First-principles data

At the DFT (r2SCAN) level, Yb$_3$Pt$_4$ intermetallic (space group R-3) shows a free-carrier plasma frequency of 1.24 eV, an RMS Fermi velocity of 0.68 ×10⁵ m/s, a λ × ρ$_0$ of 31.5 ×10⁻¹⁶ Ω m², a smallest intraband plasma frequency of 1.11 eV, a largest principal plasma frequency of 1.48 eV and a ρλ along the most favorable axis of 25.6 ×10⁻¹⁶ Ω m².